Simulation summary

Task: estimate the r2SCAN result for the (001) surface of CaWO4 (space group I41/a) (ending in 2 O over CaW).
Answer: outer atoms move out from slab middle (O) -0.05 Å

Q: What does r²SCAN with HSE06 band edges give for Si substituting for Al in AlGaCu₂O₄ (space group P3̄m1) (in the growth limit that most favours this defect)?
A: The formation energy with Fermi level in mid gap is 1.96 eV.

Task: estimate the r²SCAN+rVV10 result for ZnN₆(011) (space group P2₁/c) (terminated by N (out of 3 N), with N, N, 2 N (out of 3 N) and N beneath).
Answer: surface energy 0.23 J/m²

Task: estimate the r²SCAN+rVV10 with HSE06 band edges result for Re on Mo's site in Mo2SeS3 (space group P3m1) (site 1b at 1/3 2/3 0.49, in the growth that favours it most) (remark: further charges may be stable).
Answer: formation energy with Fermi level at valence band top (charge +1) -0.09 eV and formation energy with Fermi level at valence band top (charge -1) 2.57 eV

Task: estimate the HSE06 result for O vacancy in Sr2Ge3O8 (space group C2/m) (site 8j at 0.09 0.22 0.88) (remark: further charges may be stable).
Answer: transition level above valence band (+2/0) 2.80 eV and transition level below conduction band (+2/0) 1.86 eV

Q: What does HSE06 give for S substituting for O in alpha-quartz SiO₂ (space group P3₂21) (remark: S_O(+2) may not be converged; the host may rearrange around S_O(+2))?
A: The net spin moment (charge +2) is 0 μB.

Task: estimate the HSE06 result for Laᵢ migration in zinc-blende ZnTe (q=+3) (remark: The r2SCAN search in the smaller supercell gave a path whose top lies 0.3 eV above this path's highest saddle in that same cell; this method missed its lab check).
Answer: migration barrier (in all three dimensions) 0.64 eV

Q: What does r2SCAN give for Heusler AlTiPd₂(100) (terminated by half a layer of Pd, with TiAl beneath)?
A: The surface energy is 2.09 J/m².

Q: What does r2SCAN give for Hf on La's site next to Si on La's site in hexagonal La2O3 (space group P-3m1)?
A: The metastable transition level above valence band (+3/+2) is -0.31 eV.

Task: estimate the r²SCAN+rVV10 result for a chemically disordered alloy of Bi₁.₅V₀.₅Te₃ (space group R3̄m).
Answer: mean nearest neighbour distances (Bi–Te) 3.14 Å and mean nearest neighbour distances (V–Te) 2.84 Å

Q: What does r2SCAN give for MgCu₂SiSe₄(001) (space group I4̄2m) (terminated by half a layer of Cu, with 2 Se beneath)?
A: The surface energy is 0.33 J/m².

Q: What does HSE06 give for W₂CoCl₁₀(001) (space group Cc) (terminated by 5 Cl, with CoW₂ beneath, from the bulk band edges)?
A: The electron affinity is 5.91 eV.

Q: What does r²SCAN with HSE06 band edges give for P substituting for Si in MgCu₂SiSe₂S₂ (space group Fmm2)?
A: The emission width at 300 K (hole capture at charge 0) is 0.33 eV.

Task: estimate the HSE06 result for Sn on the Bi site in SnBiSbO₆ (space group P312).
Answer: transition level above valence band (+1/-1) 1.92 eV and transition level below conduction band (+1/-1) 1.53 eV

Q: What does r2SCAN give for V₂Si(001) (space group Pnma) (V-terminated, with Si beneath)?
A: The work function is 4.48 eV.

Task: estimate the r²SCAN with HSE06 band edges result for the La self-interstitial in AgLa₃O₆ (space group P2/m) (at the chemical potentials of the host's decomposition phases) (remark: further charges may be stable).
Answer: formation energy with Fermi level in mid gap 1.50 eV